{"formula": "Sn2TeSe3", "sg": "Pm", "xc": "r²SCAN+rVV10", "elastic constant (C46) [GPa]": 1.2}
{"formula": "MgSrP₃O₂N₅", "sg": "No. 14", "xc": "r2SCAN", "elastic constant (C44) [GPa]": 92.7, "elastic constant (C55) [GPa]": 76.3, "elastic constant (C66) [GPa]": 87.9, "elastic constant (C15) [GPa]": 25.8, "elastic constant (C25) [GPa]": 7.3, "elastic constant (C35) [GPa]": 34.5}
{"formula": "Sm2Zn(SO4)2(TeO3)2", "sg": "P-1", "xc": "r2SCAN", "elastic constant (C11) [GPa]": 105, "elastic constant (C12) [GPa]": 24.3, "elastic constant (C13) [GPa]": 40.0, "elastic constant (C22) [GPa]": 99.6, "elastic constant (C23) [GPa]": 35.7, "elastic constant (C33) [GPa]": 77.9}
{"formula": "MoWSc₂C₃", "sg": "No. 8", "xc": "r2SCAN", "elastic constant (C44) [GPa]": 133, "elastic constant (C55) [GPa]": 119, "elastic constant (C66) [GPa]": 138, "elastic constant (C15) [GPa]": 73.2, "elastic constant (C25) [GPa]": 22.3, "elastic constant (C35) [GPa]": 64.2}